cubic Li<sub>2</sub>PtGa [F-43m] / DFT-r2SCAN / interband ε<sub>2</sub> at 0.5 eV 12 / interband ε<sub>2</sub> at 0.75 eV 19 / interband ε<sub>2</sub> at 1 eV 36 / interband ε<sub>2</sub> at 1.25 eV 28 / interband ε<sub>2</sub> at 1.5 eV 16 / interband ε<sub>2</sub> at 2 eV 5.0
monoclinic BaCeBS<sub>4</sub> [P2<sub>1</sub>/m] / DFT-r2SCAN / largest spin magnetic moment in an atom-centered sphere 0.99 μ_B
triclinic RbTlGeO<sub>2</sub>S [P-1] / DFT-r2SCAN / electron band mass 2.00 mₑ
tetragonal BaLaSb [I4/mmm] / r2SCAN+rVV10 / density of states at the Fermi level with spin-orbit coupling 0.89 per eV per atom